Simulation summary

HfTi3Nb2N6 (P3m1)
functional: RPBE
mean density of states in a window of roughly ±0.4 eV centred on EF: 0.423 states/eV per atom

hexagonal MoTi2NbS8 (P-6m2), -1.6% uniaxial strain along [11-20]
functional: PBE+D3(BJ)
mean density of states in a window of roughly ±0.4 eV centred on EF: 0.395 states/eV per atom
strain-induced change in total energy: 2.518 meV per atom
applied uniaxial stress (σ > 0 for tension): -2.680 GPa

orthorhombic VTi3O8 (Cmmm), -1.2% biaxial strain in the (100) plane
functional: GGA-PBEsol
remark: doubtful: the average over energy may be far from the value at the Fermi level itself, and can even change the other way
mean density of states in a window of roughly ±0.4 eV centred on EF: 0.289 states/eV per atom
spin polarisation in the vicinity of the Fermi level: 81.86 %

HfMo2VO8 (P-4m2)
functional: GGA-PBEsol
mean density of states in a window of roughly ±0.4 eV centred on EF: 0.474 states/eV per atom
spin polarisation in the vicinity of the Fermi level: 18.37 %
highest spin moment of any atom: 0.419 μB